{"compound": "a shorted capacitor of polar (Pca21) ZrO2 (001) between O-ended RuO2(100) electrodes", "system": "8 cation planes thick, rutile RuO2 strained to fit the film, abrupt single-domain model, polarization counted from cubic fluorite, polarity named as it started", "method": "r2SCAN+rVV10", "remark": "not checked against measurements; the film's middle turned into the tetragonal phase; an electrode reconstructed", "zero-field surface-normal polarization of the local structure at mid-thickness (cubic fluorite taken as P = 0) [μC/cm2]": 2.8, "out-of-plane strain ε_zz in the middle of the film (vs. bulk at the same in-plane lattice constants) [%]": -0.1}
{"compound": "a shorted capacitor of wurtzite Al0.67Sc0.33N (0001) between Hf-ended HfN(111) electrodes", "system": "8 cation planes thick, ordered alloy with zigzag chains of the rarer cation, rock-salt HfN strained to fit the film, abrupt single-domain model", "method": "r2SCAN+rVV10", "remark": "not checked against measurements; a band edge is near the Fermi level in r2SCAN+rVV10, so carriers may spill into the film", "normal component of the zero-field polarization for the geometry of the film's central layers, measured from the centrosymmetric layered hexagonal structure [μC/cm2]": 103.6, "D (mid-film) [μC/cm2]": 102.3}
{"compound": "ferroelectric Pca2_1 ZrO2(111) film sandwiched between N-terminated MoN(0001) electrodes under short-circuit conditions", "system": "6 cation planes thick, NiAs-type MoN strained to fit the film, abrupt single-domain model, polarization counted from cubic fluorite", "method": "r2SCAN+rVV10", "remark": "not checked against measurements; an electrode reconstructed; the film became distorted at an interface", "zero-field surface-normal polarization of the local structure at mid-thickness (cubic fluorite taken as P = 0) [μC/cm2]": 25.8, "D (mid-film) [μC/cm2]": 24.8, "out-of-plane strain ε_zz in the middle of the film (vs. bulk at the same in-plane lattice constants) [%]": 0.1}
{"compound": "a shorted capacitor of tetragonal (P4mm) PbZr0.5Ti0.5O3 (001) between Cu(001) electrodes", "system": "17 cation planes thick, ending in (Zr,Ti)O2, ordered alloy, fcc Cu strained to fit the film, abrupt single-domain model", "method": "r2SCAN+rVV10", "remark": "not checked against measurements", "out-of-plane zero-field polarization of the structure at the film center [μC/cm2]": 77.8, "D (mid-film) [μC/cm2]": 76.0, "out-of-plane strain ε_zz in the middle of the film (vs. bulk at the same in-plane lattice constants) [%]": -0.5, "mean out-of-plane polar cation–anion off-centring in the bulk material [angstrom]": 0.42}
{"compound": "t-BaTiO3(001) (space group P4mm) between Rh-terminated RhAl(001) electrodes in short circuit", "system": "17 cation planes thick, ending in TiO2, CsCl-type RhAl strained to fit the film, abrupt single-domain model", "method": "r2SCAN+rVV10", "remark": "not checked against measurements; the electrode is strained by up to 5.7%; carriers spilled into the film in r2SCAN+rVV10, so barriers and fields reflect a pinned band edge, not the interface", "out-of-plane zero-field polarization of the structure at the film center [μC/cm2]": 27.5, "D (mid-film) [μC/cm2]": 26.7}
{"compound": "(001)-oriented polar orthorhombic HfO2 (space group Pca2_1) between short-circuited (110)-oriented molybdenum electrodes", "system": "4 cation planes thick, bcc Mo strained to fit the film, abrupt single-domain model, polarization counted from cubic fluorite", "method": "r2SCAN+rVV10", "remark": "not checked against measurements; rough, as the film has no bulk-like middle", "zero-field surface-normal polarization of the local structure at mid-thickness (cubic fluorite taken as P = 0) [μC/cm2]": 60.3, "out-of-plane strain ε_zz in the middle of the film (vs. bulk at the same in-plane lattice constants) [%]": -1.1}
{"compound": "a shorted capacitor of tetragonal (P4mm) BaTiO3 (001) between Al(001) electrodes", "system": "16 cation planes thick, ending in TiO2 below and BaO above, fcc Al strained to fit the film, abrupt single-domain model, polarized toward the top interface, polarity named as it started", "method": "r2SCAN+rVV10", "remark": "not checked against measurements; the film lost most of its polarization as it relaxed; an electrode reconstructed; carriers spilled into the film in r2SCAN+rVV10, so barriers and fields reflect a pinned band edge, not the interface", "out-of-plane zero-field polarization of the structure at the film center [μC/cm2]": -0.5}
{"compound": "(001)-oriented polar orthorhombic Hf0.5Zr0.5O2 (space group Pca2_1) between short-circuited (110)-oriented tungsten electrodes", "system": "8 cation planes thick, ordered alloy, bcc W strained to fit the film, abrupt single-domain model, polarization counted from cubic fluorite, with 1 O removed for each outermost cation at its top interface, polarized toward the top interface", "method": "r2SCAN+rVV10", "remark": "not checked against measurements", "zero-field surface-normal polarization of the local structure at mid-thickness (cubic fluorite taken as P = 0) [μC/cm2]": 44.6, "D (mid-film) [μC/cm2]": 42.2, "out-of-plane strain ε_zz in the middle of the film (vs. bulk at the same in-plane lattice constants) [%]": 0.3, "mean out-of-plane polar cation–anion off-centring in the bulk material [angstrom]": 0.29}